Computed values

* CoNiPdRuSi8 in No. 160: r²SCAN (remark: doubtful: the cell and its end members may not have kept one structure) mixing energy relative to RuCoNi2Si8 and RuCoPd2Si8 in the R-3m structure 3.913 meV per atom